Computed values

LDA predicts that Pb substituting for Sn in Sr2Rh3Sn [R-3m] (1 in 4) has an electronic density of states near the Fermi level (within about 0.4 eV) of 0.638 states/eV per atom.
rev-vdW-DF2 predicts that tantalum substituting for titanium (site 2 of 3) in MgTi₅Ni₆ [C2/m] (1 in 10) has an electronic density of states near the Fermi level (within about 0.4 eV) of 1.032 states/eV per atom.
r2SCAN+SOC gives Ca₂YAu₃ [Cmmm] an electronic density of states near the Fermi level (within about 0.4 eV) of 0.535 states/eV per atom.
GGA-PBEsol predicts that C14 NbCo₂ has an electronic density of states near the Fermi level (within about 0.4 eV) of 1.467 states/eV per atom, a degree of spin polarisation around EF of -5.49 % and a largest atomic spin magnetic moment of 0.490 Bohr magnetons.
SG4 gives aluminum substituting for gallium (5-fold site) in LaAu₄Ga₃ [P4/mmm] (1 in 12) an electronic density of states near the Fermi level (within about 0.4 eV) of 0.438 states/eV per atom.
MVS gives neutral antisite indium on the platinum sublattice in Y₂Pt₂In₃ [C2/m] (28-atom cell) an electronic density of states near the Fermi level (within about 0.4 eV) of 0.522 states/eV per atom.
r2SCAN+SOC predicts that chlorine substituting for selenium (site 1 of 2) in Sc₈As₃PSe₄ [R3̄m] (1 in 8) has an electronic density of states near the Fermi level (within about 0.4 eV) of 0.424 states/eV per atom.
GGA-PBEsol predicts that platinum substituting for palladium in Y₃IrPd₂Al₃ [P31m] (1 in 6) has an electronic density of states near the Fermi level (within about 0.4 eV) of 0.697 states/eV per atom.